Calculated properties

formula & space group & system & theory & remark & result & experiment \\
\hline
Co2PtPd & Pmmm & spins alternating (110) planes & DFT-PBE & - & theoretical density 12.97 g cm⁻³; mean NN distance 2.643 Å & - \\
PTaC2 & P3m1 & - & PBE+D3(BJ) & - & theoretical density 7.515 g cm⁻³; mean NN distance 1.942 Å; a 3.113 Å; unit cell dimension c 18.64 Å; mean first-shell distance ⟨R⟩ for the P site 1.881 Å & - \\
LaAlO3 & P3m1 & - & DFT-PBE & - & theoretical density 5.124 g cm⁻³; mean NN distance 2.045 Å; a 3.546 Å; unit cell dimension c 6.367 Å; mean distance d_avg of the 4 nearest atoms from the Al site 1.985 Å & LaAlO3 (perovskite, R-3c): density = 6.532 g/cm³ (from unit-cell volume) \\
Ga4NPAs2 & Pmm2 & - & PBE+D3(BJ) & - & theoretical density 4.609 g cm⁻³; mean NN distance 2.137 Å; a 3.817 Å; lattice parameter b 6.622 Å; unit cell dimension c 6.751 Å; mean first-shell distance ⟨R⟩ for the Ga site 2.154 Å & - \\
MgCdZn2O4 & P3m1 & P3m1 order with 10% unlike pairs & DFT-PBEsol & - & theoretical density 5.341 g cm⁻³; mean NN distance 2.004 Å; a 3.317 Å; unit cell dimension c 21.63 Å & - \\
hexagonal diamond Si & - & - & DFT-PBE & - & theoretical density 2.275 g cm⁻³; mean NN distance 2.366 Å; a 3.855 Å; unit cell dimension c 6.371 Å; shortest Si nearest-neighbor distance 2.366 Å & a = 3.8, c = 6.28 Å (δ, hP4, metastable, decompressed from β-Si); Si (phase not stated): density = 2.33 g/cm³ (77 K) \\
CdHg3STe3 & Pmm2 & - & DFT-PBE & - & theoretical density 6.877 g cm⁻³; mean NN distance 2.741 Å; a 4.591 Å; lattice parameter b 9.202 Å; unit cell dimension c 6.454 Å; mean distance d_avg of the 4 nearest atoms from the Hg site 2.800 Å & - \\
cubic CsPbBr3 & Pm-3m & uniaxially strained by -3% along [110] & DFT-PBEsol & - & theoretical density 4.811 g cm⁻³; mean NN distance 3.144 Å; smallest first-neighbour distance of bromine 2.922 Å; maximum first-shell bond length around bromine 2.934 Å; mean ε_trans 1.183 % & unstrained CsPbBr3 (orthorhombic, Pnma): density = 4.87 g/cm³ (300 K) \\
PdNi3Al4 & P4/mmm & - & DFT-r2SCAN & - & theoretical density 6.560 g cm⁻³; mean NN distance 2.504 Å; a 2.886 Å; unit cell dimension c 11.87 Å; mean distance d_avg of the 14 nearest atoms from the Pd site 2.774 Å & - \\
MnHg3 & P4/mmm & - & DFT-PBEsol & - & theoretical density 13.90 g cm⁻³; mean NN distance 2.990 Å; a 4.402 Å; unit cell dimension c 4.049 Å; mean distance d_avg of the 12 nearest atoms from the Hg site 3.031 Å & - \\
InGaAlAs3 & Pmn21 & - & DFT (LDA) & - & theoretical density 5.060 g cm⁻³; mean NN distance 2.459 Å & - \\
TiMoSe4 & P-3m1 & - & rev-vdW-DF2 & - & theoretical density 6.017 g cm⁻³; mean NN distance 2.552 Å; a 3.383 Å; unit cell dimension c 25.60 Å; mean distance d_avg of the 6 nearest atoms from the Ti site 2.551 Å & - \\
fluorite-type PtGa2 & Fm-3m & - & DFT-PBE & - & theoretical density 10.23 g cm⁻³; mean NN distance 2.603 Å; a 6.011 Å; mean distance d_avg of the 4 nearest atoms from the Ga site 2.603 Å & a = 5.92 Å (fluorite, 298 K) \\
Ba2GaPO6 & Pmm2 & - & DFT-PBE & - & theoretical density 5.607 g cm⁻³; mean NN distance 1.919 Å; a 3.689 Å; lattice parameter b 7.468 Å; unit cell dimension c 5.068 Å; mean distance d_avg of the 5 nearest atoms from the P site 1.693 Å & - \\
Ge3Hf3N8 & Pm & - & DFT-PBE & - & theoretical density 6.961 g cm⁻³; mean NN distance 1.920 Å; a 8.297 Å; lattice parameter b 3.310 Å; unit cell dimension c 8.333 Å; conventional unit-cell parameter β 115.6 ° & - \\
L21 MnFe2Al & - & uniaxially strained by +0.8% along [110] & DFT-PBEsol & not the ground state & theoretical density 7.287 g cm⁻³; mean NN distance 2.422 Å; smallest first-neighbour distance of manganese 2.422 Å; maximum first-shell bond length around manganese 2.436 Å; mean ε_trans -0.175 % & - \\